Calculated properties

When LiPaS3 in C2/m is calculated with r2SCAN+rVV10, the Pa 6d electron count per atom (filled states) is 2.7, the Pa 5f electron count per atom (filled states) is 1.7, the DOS-weighted average of E − E_VBM over occupied Pa 5f states is -0.97 eV, the S 3p electron count per atom (filled states) is 4.5 and the DOS-weighted average of E − E_VBM over occupied S 3p states is -1.50 eV.

We ran r2SCAN meta-GGA on Sc6Co5Al in Immm and found that its Sc 3d electron count per atom (filled states) is 2.0, its occupied Sc 3d band center relative to the Fermi level is -1.71 eV, its Co 3d electron count per atom (filled states) is 7.8, its occupied Co 3d band center relative to the Fermi level is -1.85 eV, its Al 3p electron count per atom (filled states) is 2.8 and its occupied Al 3p band center relative to the Fermi level is -2.13 eV.

We ran r2SCAN meta-GGA on CuMnPtS4 in Imma and found that its S 3p electron count per atom (filled states) is 4.7 and its occupied S 3p band center relative to the Fermi level is -4.24 eV.

We ran r2SCAN+rVV10 on C11H19NO8 in P21 and found that its C 2p electron count per atom (filled states) is 2.6, its DOS-weighted average of E − E_VBM over occupied C 2p states is -6.03 eV, its H 1s electron count per atom (filled states) is 0.6, its DOS-weighted average of E − E_VBM over occupied H 1s states is -6.20 eV, its O 2p electron count per atom (filled states) is 4.7 and its DOS-weighted average of E − E_VBM over occupied O 2p states is -4.34 eV.

When Ca3IrGa3Ge2 in P-62m is calculated with r2SCAN meta-GGA, the Ir 5d electron count per atom (filled states) is 8.3, the occupied Ir 5d band center relative to the Fermi level is -2.16 eV, the Ga 4s electron count per atom (filled states) is 1.2, the occupied Ga 4s band center relative to the Fermi level is -6.40 eV, the Ga 4p electron count per atom (filled states) is 2.3 and the occupied Ga 4p band center relative to the Fermi level is -3.19 eV.

When LaAgSn in P63/mmc is calculated with r2SCAN meta-GGA, the Sn 5s electron count per atom (filled states) is 1.4, the occupied Sn 5s band center relative to the Fermi level is -7.50 eV, the Sn 5p electron count per atom (filled states) is 3.3 and the occupied Sn 5p band center relative to the Fermi level is -1.90 eV.

We ran r2SCAN+rVV10 on RbKNaCl3 in P21/m and found that its Rb 4p electron count per atom (filled states) is 6.0, its DOS-weighted average of E − E_VBM over occupied Rb 4p states is -8.51 eV, its K 3p electron count per atom (filled states) is 6.0, its DOS-weighted average of E − E_VBM over occupied K 3p states is -11.13 eV, its Cl 3p electron count per atom (filled states) is 5.8 and its DOS-weighted average of E − E_VBM over occupied Cl 3p states is -0.81 eV.

We ran r2SCAN+rVV10 on C5H5Br2N3 in Pbcn and found that its C 2p electron count per atom (filled states) is 2.5, its DOS-weighted average of E − E_VBM over occupied C 2p states is -6.03 eV, its H 1s electron count per atom (filled states) is 0.5, its DOS-weighted average of E − E_VBM over occupied H 1s states is -7.68 eV, its N 2p electron count per atom (filled states) is 3.9 and its DOS-weighted average of E − E_VBM over occupied N 2p states is -5.43 eV.